First-principles data

Im-3m Cr(110) on F-43m ZnTe(110) by r2SCAN+rVV10 → minimum interfacial distance 2.50 Å, interface dipole (ID) 0.431 eV